Calculated properties

Task: estimate the LDA result for Mn2AlB2 MAB phase.
Answer: net magnetic moment μ 0.14 Bohr magnetons per atom

Q: What does PBE give for AlV3O6 in R3 (-1.2% uniaxial strain along [0001])?
A: The net magnetic moment μ is 0.60 Bohr magnetons per atom.

Q: What does PBE give for Sr4V3O10 in I4/mmm (+1% biaxial strain in the (001) plane)?
A: The net magnetic moment μ is 0.04 Bohr magnetons per atom.

Task: estimate the PBE result for YRu3Si2 in #191 (lattice parameters set to YRu3Al2 values).
Answer: net magnetic moment μ 0.00 Bohr magnetons per atom